Simulation summary

Task: estimate the rev-vdW-DF2 result for Sn3TiS4Se4 (P2/m).
Answer: density of states within about 0.4 eV of the Fermi energy 0.211 states/eV per atom

Q: What does HSE12 give for AlNi12Si3 (P4/mmm, No. 123)?
A: The density of states within about 0.4 eV of the Fermi energy is 0.476 states/eV per atom.

Task: estimate the TPSS result for Hf3CN2 (C2/m, No. 12) (C2/m order with 50% unlike pairs).
Answer: density of states within about 0.4 eV of the Fermi energy 0.257 states/eV per atom

Q: What does SCAN give for RhCaAs (P2_13, No. 198)?
A: The density of states within about 0.4 eV of the Fermi energy is 0.310 states/eV per atom.

Q: What does BEEF-vdW give for PbHf5Se8 (C2/m, No. 12) (+2% biaxial strain in the (100) plane)?
A: The density of states within about 0.4 eV of the Fermi energy is 0.509 states/eV per atom.

Q: What does SG4 give for ScICl (P1, No. 1) (+1.5% biaxial strain in the (001) plane, other dimensions held) (remark: doubtful: the average over energy may be far from the value at the Fermi level itself, and can even change the other way)?
A: The density of states within about 0.4 eV of the Fermi energy is 0.690 states/eV per atom.

Q: What does BEEF-vdW give for Cu2SiTe3 (Cm, No. 8) (Imm2 order)?
A: The density of states within about 0.4 eV of the Fermi energy is 0.176 states/eV per atom.

Task: estimate the DFT (PBEsol) result for Ni4Zr3Ge4 (Immm, No. 71) (+3% shear strain between [100] and [010]).
Answer: density of states within about 0.4 eV of the Fermi energy 0.440 states/eV per atom, E(ε) − E(0) 4.890 meV atom⁻¹ and shear stress 3.547 GPa

Task: estimate the DFT (r2SCAN) result for NbSi2C3 (P3m1, No. 156).
Answer: density of states within about 0.4 eV of the Fermi energy 0.204 states/eV per atom

Task: estimate the hybrid DFT (HSE06) result for Al8NiCoRh6 (I4/mmm, No. 139).
Answer: density of states within about 0.4 eV of the Fermi energy 0.234 states/eV per atom

Task: estimate the DFT (r2SCAN) result for MnFe4Pt3Pd4 (Pmmm) (on the lattice of MnFe4Pt3Ni4).
Answer: density of states within about 0.4 eV of the Fermi energy 0.608 states/eV per atom, spin polarization near E_F -48.90 %, VRH shear modulus G 109.9 GPa, VRH-averaged elastic modulus E 295.9 GPa, highest spin magnetic moment among all atomic sites 3.876 Bohr magnetons and Hill-averaged Poisson ratio 0.346

Q: What does HSE06+D3(BJ) give for SnWS4 (Pmmn, No. 59)?
A: The density of states within about 0.4 eV of the Fermi energy is 0.197 states/eV per atom.

Q: What does hybrid DFT (HSE06) give for Ag3AuIn8 (I4122) (remark: doubtful)?
A: The density of states within about 0.4 eV of the Fermi energy is 0.313 states/eV per atom.

Q: What does HISS give for Bi3La4Te (P2/c, No. 13) (-0.5% biaxial strain in the (100) plane)?
A: The density of states within about 0.4 eV of the Fermi energy is 0.262 states/eV per atom, the E(ε) − E(0) is 0.482 meV atom⁻¹ and the average of the two in-plane principal stresses (tension taken as positive) is -0.431 GPa.

Q: What does DFT (r2SCAN) give for AuMn3V2 (P6_3/mmc, No. 194) (on the lattice of Nb2Mn3Au)?
A: The density of states within about 0.4 eV of the Fermi energy is 1.169 states/eV per atom, the VRH shear modulus G is 62.06 GPa, the VRH-averaged elastic modulus E is 163.7 GPa, the stiffness matrix element C11 is 238.2 GPa, the stiffness matrix element C12 is 97.22 GPa and the stiffness matrix element C13 is 113.1 GPa.

Q: What does r2SCAN-L give for Pd12V2TiTa (I4/mmm, No. 139)?
A: The density of states within about 0.4 eV of the Fermi energy is 0.530 states/eV per atom and the highest spin magnetic moment among all atomic sites is 1.761 Bohr magnetons.

Q: What does hybrid DFT (HSE06) give for Cd5Ru6P (Immm, No. 71)?
A: The density of states within about 0.4 eV of the Fermi energy is 0.480 states/eV per atom, the spin polarization near E_F is -45.75 % and the highest spin magnetic moment among all atomic sites is 1.755 Bohr magnetons.

Q: What does AM05 give for Ir3TaO8 (R-3, No. 148)?
A: The density of states within about 0.4 eV of the Fermi energy is 0.407 states/eV per atom.

Q: What does DFT (r2SCAN) give for Zr3Sc6SO2 (C2/m, No. 12) (+4.5% shear strain between [001] and [010])?
A: The density of states within about 0.4 eV of the Fermi energy is 0.860 states/eV per atom, the E(ε) − E(0) is 5.601 meV atom⁻¹ and the shear stress is 2.085 GPa.

Task: estimate the DFT (PBEsol) result for TaNi3Ge2 (P63/mmc).
Answer: density of states within about 0.4 eV of the Fermi energy 0.583 states/eV per atom

Q: What does rVV10 give for VTa3S6Se2 (P3m1, No. 156)?
A: The density of states within about 0.4 eV of the Fermi energy is 0.593 states/eV per atom and the highest spin magnetic moment among all atomic sites is 0.903 Bohr magnetons.

Task: estimate the DFT (PBEsol) result for Sc4CSeS2 (P-1) (+2.4% biaxial strain in the (001) plane).
Answer: density of states within about 0.4 eV of the Fermi energy 0.342 states/eV per atom, E(ε) − E(0) 12.27 meV atom⁻¹ and average of the two in-plane principal stresses (tension taken as positive) 4.770 GPa

Q: What does DFT (LDA) give for Nb9S8 (P1)?
A: The density of states within about 0.4 eV of the Fermi energy is 0.462 states/eV per atom.

Task: estimate the hybrid DFT (HSE06) result for MgGe6 (Cmcm, No. 63) (remark: doubtful: it relaxed to a cell whose proportions differ from the given one's by over 8%).
Answer: density of states within about 0.4 eV of the Fermi energy 0.225 states/eV per atom

Task: estimate the BEEF-vdW result for CuGeO3 (P2_1/c, No. 14) (-1.5% biaxial strain in the (001) plane).
Answer: density of states within about 0.4 eV of the Fermi energy 0.446 states/eV per atom

Task: estimate the hybrid DFT (HSE06) result for Pd5Re3 (P2/m, No. 10) (on the lattice of Mn3Pd5).
Answer: density of states within about 0.4 eV of the Fermi energy 0.907 states/eV per atom

Task: estimate the r2SCAN-L result for CoV15 (Cmmm, No. 65).
Answer: density of states within about 0.4 eV of the Fermi energy 1.413 states/eV per atom

Q: What does DFT (PBEsol) give for Bi2La (Pnma, No. 62)?
A: The density of states within about 0.4 eV of the Fermi energy is 0.514 states/eV per atom and the total energy with respect to the Cmcm structure is 15.09 meV atom⁻¹.

Q: What does vdW-DF-C09 give for Sn2Ta2NiCo6 (P3m1, No. 156)?
A: The density of states within about 0.4 eV of the Fermi energy is 1.122 states/eV per atom.

Q: What does r2SCAN+SOC give for MgHfPtZn (P-42m)?
A: The density of states within about 0.4 eV of the Fermi energy is 0.361 states/eV per atom.

Task: estimate the DFT (LDA) result for MoPtO4 (P-1, No. 2).
Answer: density of states within about 0.4 eV of the Fermi energy 0.357 states/eV per atom

Task: estimate the DFT (PBEsol) result for CoFe14Mn (Cmmm, No. 65) (+0.5% uniaxial strain along [100]).
Answer: density of states within about 0.4 eV of the Fermi energy 0.987 states/eV per atom, spin polarization near E_F 31.27 %, highest spin magnetic moment among all atomic sites 2.297 Bohr magnetons, E(ε) − E(0) 0.164 meV atom⁻¹ and uniaxial tensile stress (negative in compression) 1.028 GPa